With DD-PBE0 on HSE06 geometries, we obtain for a substitutional lithium impurity at the gallium site complexed with a substitutional scandium impurity at the gallium site in GaN (charge -1, spin 1/2, about C1 symmetry, nucleus: Ga with 4 N at 1.94 to 1.95 Å, 3.51 Å from the atom with the most spin) a quadrupole coupling eQVzz/h of ⁶⁹Ga of 1.55 MHz and a net spin on the atom (in its Voronoi cell) of -0.002 electrons.